Calculated properties

GGA-PBE gives rock-salt NaF (001) in Fm$\bar{3}$m (4.7-Å-thick slab) a surface energy of 0.3 J/m2.

GGA-PBEsol predicts that a substitutional arsenic impurity at the sulfur site in a sheet of TiSSe (site fraction 1/12) has a work function of 5.6 eV.

revTPSS gives HfSiO$_{4}$ (100) in P$\bar{4}$2$_{1}$m (9.0-Å-thick slab) (remark: doubtful: it includes the strain energy of another functional's geometry) a surface energy of 0.5 J/m2.

r²SCAN predicts that Heusler VMn2Al in Fm-3m (remark: doubtful) has a volume of 14 Å³/atom.

r²SCAN gives the (110) surface of zinc-blende GaBi in F-43m (6.7 Å film) a work function of 4.3 eV.

GW (G0W0 from PBE) gives AlScN$_{2}$ in P$\bar{4}$m2 a computed band gap of 3.0 eV.

SevenNet-0 (machine-learned potential) gives GaAlV$_{2}$O$_{6}$ in R3 a bulk modulus of 191 GPa.

rSCAN predicts that ZrHfSr$_{2}$O$_{6}$ in I4/m (remark: doubtful: it includes the strain energy of another functional's geometry) has an energy of mixing from SrZrO3 and SrHfO3 in the I4/mcm structure of 0.192 meV/atom.